compound	symmetry	system	method	remark	result
scission of surface-bound CNC(CH2)NC into surface-bound CH2CNC and CN on Ru(0001)	-	-	harmonic transition-state theory on rev-vdW-DF2	this method missed its lab check on barriers	log₁₀ of the forward rate constant kf (s⁻¹) at 200 °C 2.7; log₁₀ of the forward rate constant kf (s⁻¹) at 300 °C 4.7; log₁₀ of the forward rate constant kf (s⁻¹) at 400 °C 6.0; log₁₀(k_−1/s⁻¹), reverse step, per site with θ = 1 for each reacting adsorbate, T = 300 °C 4.4
gaseous NiCp2	-	-	ωB97M(2)//PBE0-D3(BJ)	-	energy of the broken-symmetry singlet relative to the triplet 24.6 kJ/mol
sphalerite zinc selenide	-	W interstitial (W_i)	DD-RSH-CAM	a lower state may be missing; spin-orbit coupling matters here, and is left out; less sure for a partly filled d or f shell; this method missed its lab check	E(3+/2+) - E_VBM 1.14 eV; E_CBM - E(3+/2+) 1.94 eV; E(2+/+) - E_VBM 1.91 eV; E_CBM - E(2+/+) 1.17 eV; E(+/0) - E_VBM 2.66 eV; E_CBM - E(+/0) 0.42 eV
amorphous In-Ga-Zn-O (In:Ga:Zn = 4:1:1)	-	O atom (bonded to 1 In, 2 Ga and 1 Zn; 3.55 Å from the defect) at an O vacancy (charge +2; the missing O was bonded to 2 In and 2 Zn; nearest metals In at 2.0 Å, Zn at 2.4 Å, In at 2.7 Å, Zn at 2.8 Å and In at 3.4 Å)	r2SCAN	not checked against measurements; a learned potential made the glass; includes a lasting rearrangement of the glass; without the cell's charged background, about 0.2 eV higher per unit of positive charge; with the core hole its sign may differ	initial-state O 1s binding energy relative to the average for oxygen in the defect-free film -0.20 eV; O 1s BE shift (initial state only, same atom, defective minus pristine) -0.08 eV
reaction CH3N(CH3)CHC(CH3)O* → CH3N(CH)CH3* + CH3CO* on Ni-terminated δ-Ni2Si(100) (axes b < a < c)	-	-	harmonic transition-state theory on RPBE//rev-vdW-DF2	-	log₁₀ of the forward rate constant kf (s⁻¹) at 200 °C 4.4; log₁₀ of the forward rate constant kf (s⁻¹) at 300 °C 6.3; log₁₀ of the forward rate constant kf (s⁻¹) at 400 °C 7.6; log₁₀(k_−1/s⁻¹), reverse step, per site with θ = 1 for each reacting adsorbate, T = 300 °C 2.4
p(2×2) asymmetric-dimer reconstruction of bare Si(100)	-	etch step (*Si)2(*SiBr)SiBr → (*Si)2SiBr2 + *Si (Br moving from its neighbour; once the site has reacted with 1 Br2), 1.18 nm² cell	HSE06-D3(BJ)//r²SCAN+rVV10	not checked against measurements; other bonds change too	reaction energy (to the product, at the best site found) 2.47 eV
the reaction Co(CH3C(O)CHC(CH2)O)(acac)2* → Co(acac)2* + CH3C(O)CHC(CH2)O* on Co/Si-terminated CoSi(100)	-	acac: acetylacetonate	harmonic transition-state theory on optB88-vdW//rev-vdW-DF2	the same calculation in rev-vdW-DF2 missed its lab check on barriers; the barrier may be too low, as DFT didn't follow the whole path; the barrier may be far too high, as the path may not begin at the reactant's lowest pose	log₁₀ of the forward rate constant kf (s⁻¹) at 200 °C 6.1; log₁₀ of the forward rate constant kf (s⁻¹) at 300 °C 7.5; log₁₀ of the forward rate constant kf (s⁻¹) at 400 °C 8.5; log₁₀(k_−1/s⁻¹), reverse step, per site with θ = 1 for each reacting adsorbate, T = 300 °C 3.1
zinc-blende indium arsenide	No. 216	Zr incorporated on the In sublattice (Zr_In), charge +1, no free-carrier scattering, 1e20 defects/cm³	HSE06 (partly with r²SCAN force constants) + T-matrix and Boltzmann transport	the same calculation in r2SCAN missed its lab check on dopants that give free carriers; the defect's scattering is probably a little low	κ_lat at 300 K with the defect modeled as a pure force-constant perturbation 17.1 W/(m K)
NH2NH* dissociation to NH2N* + H* over ε-TaN(10-11) with N termination	-	-	optB88-vdW//rev-vdW-DF2	not checked against measurements	surface reaction energy ΔE, each adsorbate in its own cell -0.84 eV
pair of neutral Na and Ru atoms in vacuum	-	lowest electronic state found, head-on collision, by centre-of-mass energy	scalar-relativistic ωB97M-V	not checked against measurements	minimum approach distance at an energy of 1000 eV 0.4926 Å; minimum approach distance at an energy of 3000 eV 0.3241 Å
wurtzite gallium nitride	-	Ni interstitial (Ni_i), charge +1, spin 1/2, about Cs symmetry, nucleus: Ga with 4 N at 1.93 to 1.95 Å, 3.84 Å from the atom with the most spin	HSE06	the isotropic part lacks core polarization	gallium-69 hyperfine parameter along the principal axis of weakest coupling -12.2 MHz; intermediate-magnitude principal value of the ⁶⁹Ga hyperfine tensor -12.8 MHz; ⁶⁹Ga principal hyperfine coupling constant (largest in magnitude) -13.9 MHz
BaPt5	No. 191	r2SCAN structure	r²SCAN with spin–orbit coupling	-	average Fermi velocity 4.87 ×10⁵ m/s
4H-SiC	P63mc	Mo on Si's site, 4H polytype, quasi-cubic (k) Si site, charge +2	PBEsol	from a small supercell, whose images affect the defect strongly	separation between the molybdenum atom and each of its 4 nearest carbon atoms 1.95 Å; Mo–C bond-stretching stiffness for each of the 4 C atoms closest to Mo 16.0 eV/Å²
gaseous Mo(SiH3O)(OH)Br2	-	-	ωB97M-V//ωB97X-D3(BJ)	the singlet is spin-contaminated, so the true gap may be twice this	singlet–triplet gap (ES − ET) 34.0 kJ/mol
hydrogenated amorphous silicon nitride (SiN:H) with 20% H (modelled as Si44N62H26)	-	one Xe atom, at one cell's bottleneck, in a ring of 7 Si and 7 N atoms, centred 1.71 Å from the nearest atom of the undisturbed glass, closest contact Xe to H 2.51 Å, at the transition state	r²SCAN+rVV10	the glass is a bond-switching model; bonds of the glass change	xenon partial charge from Bader analysis 0.03 e; largest single-atom displacement of the glass network 1.37 Å; glass deformation energy E_def 2.57 eV
model SiOCH: methylated a-SiO2, 2.8 Si-CH3 nm⁻², 1.4 OH nm⁻²	-	butylphosphonic acid adsorbed, 1.45 nm² cell	r²SCAN+rVV10	one patch of a glass that a learned potential made; the slab may have a lower form	d(O_ads–H_surf), shortest 1.67 Å; d(H_ads–O_surf), shortest 1.85 Å; adsorbate net charge from Bader analysis 0.00 e
reaction 5 MoO2Cl2(g) + 22 SiHCl3(g) → Mo5Si3(s) + 19 SiCl4(g) + H2(g) + 10 H2O(g)	-	-	rev-vdW-DF2	this method missed its lab check, putting depositions too far uphill	ZPE-uncorrected reaction energy (electronic energies only) -7.88 eV; Gibbs reaction energy at 200 °C, all gases at 1 bar each -6.36 eV; Gibbs reaction energy at 300 °C, all gases at 1 bar each -6.33 eV; Gibbs reaction energy at 400 °C, all gases at 1 bar each -6.29 eV
amorphous InGaZnO4	-	In atom (with a share of the trapped electrons; neighbours O at 2.09, 2.13 and 2.17 Å; nearest metal Ga at 2.73 Å; 1.41 Å from the defect) at an O vacancy (charge 0; the missing O was bonded to 2 In and 1 Ga; nearest metals In at 1.4 Å, Ga at 1.7 Å, In at 2.2 Å, Ga at 3.7 Å and Ga at 3.7 Å)	LAK ΔSCF on r²SCAN geometries	not checked against measurements; a learned potential made the glass	In 3d XPS binding energy shift vs. the mean over In atoms in the defect-free film -0.22 eV
wurtzite AlN with Mg on 8.33% of the cation sites and Hf on 8.33% of the cation sites	-	stress-free, one quasi-random Al40Mg4Hf4N48 cell	HSE06	the same calculation in r2SCAN+rVV10 missed its lab check	square of the thickness-mode electromechanical coupling factor kt 11.4 %
gas-phase dissociative ionization e⁻ + Si(NMe2)(OMe) → Si(NMe2)⁺ + OCH3 + 2 e⁻	-	-	CCSD(T)//ωB97X-D3(BJ)	not checked against measurements	minimum energy thermochemically required for the reaction at 0 K 11.02 eV
CoCl2(10-14)	-	reaction Co(OCH3)* + Cl* → Co vacancy + CoCl(OCH3)(g) at a top Co atom (originally bonded to 5 Cl), 1.49 nm² cell	r²SCAN+rVV10	not checked against measurements	E_des(etch product) 3.06 eV
amorphous In-Ga-Zn oxide (In:Ga:Zn = 1:1:4)	-	Zn atom (neighbours O at 1.97, 2.01, 2.03 and 2.12 Å; nearest metal Zn at 2.90 Å; 2.29 Å from the defect) at an O vacancy (charge +1; the missing O was bonded to 2 In and 2 Zn; nearest metals In at 1.7 Å, Zn at 2.0 Å, Zn at 2.3 Å, Ga at 3.0 Å and In at 3.1 Å)	LAK on r²SCAN geometries	a learned potential made the glass; this form is never the stable one in HSE06	s-orbital spin population in the atom's PAW sphere 0.007 electrons; on-site p spin magnetisation within the PAW radius 0.007 electrons; l = 2 spin population in the atom's PAW augmentation sphere 0.009 electrons
vapor-phase conversion of Rh(CH2CHCH2)3 and BH3 into RhH(CH2CHCH2)2 and BH2CH2CHCH2 by exchange of ligands	-	-	ωB97M-V//ωB97X-D3(BJ)	not checked against measurements; a lower saddle may exist	ΔHTS (298 K, singlet, step 1 of 2, vs. separated reactants) 8.7 kJ/mol
gaseous RuH(OSiH2OSiH2OH)(chd)(CO)2	-	chd: 1,3-cyclohexadiene	ωB97X-D3(BJ)	-	molecular dipole moment 4.31 D
gaseous Cr(acac)⁻	-	septet, anion of: (acetylacetonato)chromium	ωB97M-V//ωB97X-D3(BJ)	the quintet is spin-contaminated, so the true gap may differ much	relative electronic energy of the quintet state (septet = 0) 0.17 eV
vanadium on B's site in free-standing monolayer h-BN	-	-	HSE06	such sites, shapes and spins missed their lab check	net spin magnetic moment (q = -1) 3 μ_B; separation between the V atom and its closest neighbour, N, for q = -1 1.92 Å; atomic charge of V by Bader partitioning, total charge -1 1.19 e
bare Cu(111) slab	-	reaction HfCp(NMe2)3 → C11H22HfN3* + H* (by C-H scission; HfCp(NMe2)3 = (cyclopentadienyl)tris(dimethylamido)hafnium) at a full inhibitor layer of 3-hexyne (bound by hexyne → C6H9* + ½ H2; 2.7 per nm²), 1.48 nm² cell	r²SCAN+rVV10	not checked against measurements; a product has no bond to the surface, and might desorb; the inhibitors move aside, over an unknown barrier	ΔE, separated reactants → adsorbed products 0.60 eV
the reaction Si2H6* → 2 SiH3* on Rh(111) precovered with 9.9 Si per nm²	-	1.01 nm² cell	RPBE//rev-vdW-DF2	the reactant is unbound in this method, so this means little	intrinsic activation energy of the surface step, from the adsorbed reactant 0.71 eV
ZrSiO4 (zirconium silicate)	No. 141	O vacancy paired with the H interstitial (V_O–H_i), in its lowest form at each charge	HSE06	the supercell may bias an open shell's anisotropy; not checked against measurements	CTL (-2/-3) referenced to the valence band edge, cell volume changed hydrostatically by -1.5% 6.256 eV; CTL (-2/-3) referenced to the valence band edge, cell volume changed hydrostatically by +1.5% 6.107 eV; Fermi level above EV at which the stable charge state changes between -2 and -3, with -2% biaxial strain in the (001) plane 6.304 eV; Fermi level above EV at which the stable charge state changes between -2 and -3, with +2% biaxial strain in the (001) plane 6.048 eV; ε(-2/-3) − E_VBM for the lowest-energy orientation under [100] uniaxial stress at -1% strain 6.219 eV; ε(-2/-3) − E_VBM for the lowest-energy orientation under [100] uniaxial stress at +1% strain 6.158 eV
w-aluminum nitride	-	S incorporated on the N sublattice (S_N), charge +1, no free-carrier scattering, 1e20 defects/cm³	PBEsol (partly with r²SCAN force constants) + T-matrix and Boltzmann transport	the same calculation in r2SCAN missed its lab check on dopants that give free carriers; the defect's scattering is probably a little low	in-plane (⊥ c) lattice thermal conductivity at 300 K 176 W/(m K); κL ∥ c at 300 K 166 W/(m K)
gas-phase reaction TaMe5 + H2S → TaMe4(SH) + CH4	-	-	CCSD(T)//PBE0-D3(BJ)	not checked against measurements; the barrier from the reactants' complex may be much higher	one-step activation enthalpy at 298 K relative to the separated reactants 22.0 kJ/mol
intermediate of the gas-phase ligand exchange Ir(C2H4)2Cp + AlH3 → IrH(C2H4)2 + AlH2Cp	-	singlet, with both the old and the new bonds	ωB97M-V//ωB97X-D3(BJ)	not checked against measurements	enthalpy at 298 K with respect to the infinitely separated reactants -68.1 kJ/mol